First-principles data

The neutral Pt vacancy (V_Pt) in W₃Mo₃RhPt (#115) (32-atom cell) was studied in DFT (r2SCAN), where its mean outward shift of the defect site's first shell of neighbours equals -0.047 Å and its largest shift of a host atom equals 0.076 Å. Within DFT (r2SCAN), AlB2-type TiB₂(101̄1) (10.1 Å film) is found to have a density of states within about 0.2 eV of the Fermi level of 0.290 states/eV per atom. Au₇In₆Sb₂ (#164) was studied in HISS, where its density of states within about 0.4 eV of the Fermi level equals 0.329 states/eV per atom. Within PET-OMat-S (machine-learned potential), WCr (#221) is found to have a volume of 13.9 Å³ per atom. CdHg₂SeTe₂(100) (#36) (6.7 Å film) was studied in HISS+SOC, where its electron affinity equals 3.85 eV. Within hybrid DFT (HSE06), TlFeBr3 (Pnma) is found to have a calculated band gap of 3.32 eV. Within vdW-DF, Ca₅Zn₄Ga(101) (#123) (3.5 Å film) (remark: doubtful) is found to have a density of states within about 0.2 eV of the Fermi level of 0.947 states/eV per atom. Within DFT (r2SCAN), a neutral Ni vacancy in Ti2Ni (I4/mcm) (24-atom cell) is found to have a density of states within about 0.4 eV of the Fermi level of 1.424 states/eV per atom.